First-principles data

When FePd₂ZnAs (space group No. 129) is calculated with DFT (r2SCAN), the highest magnetic moment on any atom is 2.83 μ_B, the Js is 0.00 T, the absolute value of the spin polarization at EF is 0.00 % and the energy change from FM to the most stable non-FM ordering is -155 meV per magnetic atom.
We ran r2SCAN+rVV10 on Lu₂SnO₄ (space group No. 87) and found that its crystal density is 7.61 g/cc, its E_compound − E_competing phases is 137 meV atom⁻¹ and its energy of cohesion is 6.52 eV per atom.